DFT results

Ag$_{8}$CuSn$_{3}$ [P3m1, No. 156] was studied in HSE (remark: doubtful), where its DOS near E$_{F}$ (about ±0.4 eV) equals 0.244 states/eV per atom.
Within r2SCAN+D3(BJ), V2Sn3Se10 [P-3m1] (at 4 GPa) is found to have a cell volume per atom of 21.8 Å^3/atom.
HfAuCuIn [F-43m] (on the lattice of HfPdCuIn) was studied in WC, where its DOS near E$_{F}$ (about ±0.2 eV) equals 0.328 states/eV per atom.
Within HSEsol, MgHfCo2 [Fm-3m] is found to have a DOS near E$_{F}$ (about ±0.2 eV) of 0.067 states/eV per atom.
Within r2SCAN+D3(BJ), VPt2S4Te2 [C2/m] is found to have an a of 18.80 Å, a lattice parameter b of 3.551 Å, a length of lattice vector c of 5.822 Å, a calculated density of 7.074 g/cm3, a nearest-neighbor distance averaged over all atoms of 2.453 Å and an angle β between the conventional lattice vectors a and c of 95.21 deg.
Within GGA-PBEsol, LaSi$_{2}$SrZn$_{2}$ [C2/m, No. 12] is found to have a DOS near E$_{F}$ (about ±0.4 eV) of 0.470 states/eV per atom and an energy difference ΔE with respect to the P-3m1 ordered configuration of 16.88 meV/atom.
Within r²SCAN, Hf$_{2}$S$_{8}$TaV [P3m1, No. 156] is found to have a theoretical E$_{g}$ of 0.00 eV.
scheelite-type BaMoO4 [I41/a] (+3% biaxial strain in the (001) plane, other dimensions held) was studied in GGA-PBEsol, where its energy relative to the unstrained structure equals 12.06 meV/atom and its average in-plane stress (tensile positive) equals 3.792 GPa.